First-principles data

We ran r2SCAN+rVV10 on an F atom (bonded to Xe, and to In of the surface) of intact adsorbed XeF2 on bare a-InGaZnO4 surface (adsorbed at an areal density of 0.86/nm²) (remark: one small patch, and a learned potential made the glass; at best metastable, as a reacted form is lower) and found that its fluorine–xenon bond length is 2.02 Å, its fluorine–indium bond distance to the surface is 2.38 Å and its z − z(top heavy atom of the adsorbate-free surface) is 0.8 Å.